GaAs (Be doping 10^20.3/cm³, Te doping 10^18.2/cm³, growth temp. 900°C, anion share 0.77) / VASP (PBEsol) (remark: in holes, at the solubility limit) / log₁₀(doping limit/cm⁻³): 20.84
PoOI2 (No. 11) / r2SCAN / optical dielectric constant calculated with r2SCAN: 6.71
SiO2: α-quartz with 1 B and 2 N added, and 1 O and 1 Si removed, structure 47a353 / our DFT code (PBEsol) / energy relative to the initial configuration: -1.74 eV
Zn2GeSe4 (I-42m) / G0W0@r2SCAN / calculated fundamental band gap from G₀W₀: 2.89 eV